First-principles data

crystal	space group	system	theory	remark	result
rutile O₂Ti	-	Mgᵢ defect	DFT (r2SCAN)	-	distance from the Mg atom to its nearest neighbour, O (charge +2) 1.87 Å; distance from the Mg atom to its nearest neighbour, O (charge +1) 1.87 Å
Al₅O₁₂Y₃ garnet	-	Mgᵢ defect	DFT (r2SCAN)	this charge state isn't settled	distance from the Mg atom to its nearest neighbour, O (charge +1) 1.84 Å
wurtzite BeO	-	Mgᵢ defect	hybrid DFT (HSE06)	this charge state isn't settled	distance from the Mg atom to its nearest neighbour, O (charge -4) 1.89 Å
tetragonal perovskite BaO₃Ti	-	Mgᵢ defect	DFT (r2SCAN)	the perfect host is probably unstable at 0 K	distance from the Mg atom to its nearest neighbour, O (charge +2) 1.91 Å
HfZrO₄ (hafnium zirconium oxide)	P1̄	Mgᵢ defect, ordered alloy	DFT (r2SCAN)	the guest may have taken a host atom's site; this charge state isn't settled	distance from the Mg atom to its nearest neighbour, O (charge -2) 1.95 Å
ZnInGaO₄ (zinc indium gallium oxide)	R3m	Mg_In defect	DFT (r2SCAN)	-	distance from the Mg atom to its nearest neighbour, O (charge +1) 2.00 Å; displacement of the Mg atom from the lattice site (charge +1) 0.25 Å; distance from the Mg atom to its nearest neighbour, O (charge 0) 2.11 Å; displacement of the Mg atom from the lattice site (charge 0) 0.04 Å; distance from the Mg atom to its nearest neighbour, O (charge -1) 2.14 Å; displacement of the Mg atom from the lattice site (charge -1) 0.00 Å
C-type O₃Y₂	-	Mg_Y defect, at the 24d position, 6 × O at ⟨d⟩ = 2.28 Å	DFT (r2SCAN)	-	distance from the Mg atom to its nearest neighbour, O (charge +1) 2.11 Å; displacement of the Mg atom from the lattice site (charge +1) 0.26 Å; distance from the Mg atom to its nearest neighbour, O (charge 0) 2.02 Å; displacement of the Mg atom from the lattice site (charge 0) 0.21 Å
sinoite (N₂OSi₂)	-	Mgᵢ defect	DFT (r2SCAN)	this charge state isn't settled	distance from the Mg atom to its nearest neighbour, O (charge -2) 1.93 Å